formula; symmetry; case; functional; valence band maximum below the vacuum level [eV]
Tl4SSe; C2/m; (010) surface, 8.7 Å film; DFT (r2SCAN); 4.02
In5N2PAs2; R3m; (11-20) surface, 7.9 Å film; DFT (r2SCAN); 5.28